Simulation summary

Compound & Symmetry & System & Theory & Remark & Result \\
\hline
ScHfTaO$_6$ & P4$_2$nm & - & MACE-MPA-0+D3(BJ) (machine-learned potential) & - & formation energy -3.51 eV per atom \\
YSc$_2$Ga$_3$N$_6$ & P-3m1 & - & RS-DDH & - & theoretical smallest direct gap 1.696 eV \\
ZrSe & P4/nmm & - & PET-OMat-S (machine-learned potential) & - & lowest optical phonon at the zone centre (negative if imaginary) 77.30 cm⁻¹ \\
IrNiCuAl3 & P4mm & - & r2SCAN+rVV10 & doubtful & resistivity times mean free path, ρλ (along c) 33.52 10⁻¹⁶ Ω m² \\
Cu2ScAlSe4 & I-42m & +0.5% biaxial strain in the (001) plane & Hartree-Fock & - & volume 26.4 Å³ per atom \\
Ti$_4$ZnCoN$_2$ & Amm2 & - & SevenNet-l3i5 (machine-learned potential) & - & highest zone-centre vibration of the computed cell 565.4 cm⁻¹ \\
ordered In$_{0.4}$Ga$_{0.2}$Al$_{0.4}$N & I-4m2 & - & DFT (PBEsol) & - & volume 12.5 Å³ per atom \\
Sc$_2$HfAg & P4/mmm & - & DFT (PBEsol) & - & bulk modulus 85 GPa \\
LiRhS2 & P-3m1 & - & PET-MAD-S 1.6 (machine-learned potential) & - & formation energy -1.01 eV per atom \\
TiMnCoSn & F-43m & -1.5% biaxial strain in the (001) plane & HSE06 hybrid DFT & - & lowest optical phonon at the zone centre (negative if imaginary) 231.8 cm⁻¹ \\
LiY$_2$AuO$_2$Te$_2$ & P-4m2 & +1.6% uniaxial strain along [100] & HSE06 hybrid DFT & - & lattice constant c 9.655 Å; density 7.001 g/cm³; mean distance to the nearest neighbour 2.527 Å; shortest distance from Li to its first shell of neighbours 2.800 Å; longest distance from Li to its first shell of neighbours 2.867 Å; mean transverse strain -0.444 % \\
ordered Ta$_{0.6}$Nb$_{0.4}$ & R-3m & on the lattice of Ta3Mo2 & HSE06 hybrid DFT & - & density of states within about 0.2 eV of the Fermi level 0.999 states/eV per atom \\
Cd$_3$Hg$_2$Zn$_2$Se$_7$ & R3m & - & r2SCAN meta-GGA & - & mean electron effective mass 0.05 electron masses \\
MnFe2 & Cmcm & +2.4% biaxial strain in the (100) plane & r2SCAN meta-GGA & - & density of states within about 0.2 eV of the Fermi level 1.218 states/eV per atom; energy relative to the unstrained cell 21.94 meV/atom; mean in-plane stress, positive in tension 14.05 GPa \\
chalcopyrite CuInTe$_2$ & - & +5.4% shear strain between [110] and [001] & r2SCAN meta-GGA & - & mean distance to the nearest neighbour 2.633 Å; shortest distance from In to its first shell of neighbours 2.808 Å; longest distance from In to its first shell of neighbours 2.848 Å \\
Hf5Co & P4/mmm & - & LDA (VWN) & - & density of states within about 0.2 eV of the Fermi level 1.090 states/eV per atom \\
Rh3Al5 & P4mm & - & PET-OMat-S (machine-learned potential) & - & formation energy -0.51 eV per atom \\
AgScPbO$_4$ & I-4 & - & WC & doubtful: it relaxed to a cell whose proportions differ from the given one's by over 8% & lowest optical phonon at the zone centre (negative if imaginary) 30.75 cm⁻¹ \\
Cd2Sn2AsSb3 & C2 & - & DFT-LDA & doubtful: it includes the strain energy of another functional's geometry & formation energy 0.01 eV per atom \\
ordered In$_{0.5}$Al$_{0.5}$Sb & P3m1 & - & DFT (PBEsol) & - & theoretical band gap 0.40 eV \\
Na$_3$VO$_8$ & I-42m & - & LDA+U & doubtful & hole mass (harmonic mean over directions) 3.479 m_e \\
Mg$_5$Pd & P-62m & - & PET-MAD-S 1.6 (machine-learned potential) & - & lowest optical phonon at the zone centre (negative if imaginary) 80.53 cm⁻¹ \\
Y$_2$ZnAl & P4/mmm & - & DFT (PBEsol) & without LO-TO splitting & highest zone-center phonon frequency 238 cm⁻¹ \\
K$_2$MgGeSe$_2$S$_2$ & C2 & - & HSE06 hybrid DFT & doubtful: it includes the strain energy of another functional's geometry & energy of mixing from K2MgGeSe4 and K2MgGeS4 in the I-42m structure 4.951 meV/atom \\
Li$_4$Co & I4/m & - & HSE06 hybrid DFT & - & formation energy 0.11 eV per atom \\
BaSc$_2$Mg & Fm-3m & - & DFT (PBEsol) & - & volume 27.9 Å³ per atom \\
BaMgAgGe$_2$ & I-4m2 & - & DFT (PBEsol) & - & resistivity times mean free path, ρλ (in the basal plane) 21.54 10⁻¹⁶ Ω m²; resistivity times mean free path, ρλ (along c) 23.01 10⁻¹⁶ Ω m²; Poisson's ratio (Hill average) 0.222; longitudinal speed of sound in a polycrystal 4.263 km/s; transverse speed of sound in a polycrystal 2.548 km/s; elastic Debye temperature 295.8 K \\
BaTa2S6 & P-31m & - & HSE06 hybrid DFT & - & density 4.805 g/cm³; mean distance to the nearest neighbour 2.520 Å; lattice constant a 6.399 Å; lattice constant c 6.740 Å; mean distance from the S site to its 2 nearest neighbours 2.435 Å \\
InTlBi$_2$ & I-42d & - & r2SCAN meta-GGA & - & density of states within about 0.2 eV of the Fermi level 0.126 states/eV per atom \\
Al$_2$B$_2$P$_3$Sb & R3m & - & r2SCAN meta-GGA & - & formation energy -0.24 eV per atom \\
WMoRh2 & P4/mmm & - & PET-OMAD-S (machine-learned potential) & - & bulk modulus 265 GPa \\
PdLiIn2 & Fm-3m & - & r2SCAN meta-GGA & - & resistivity at 300 K 9.7 μΩ cm \\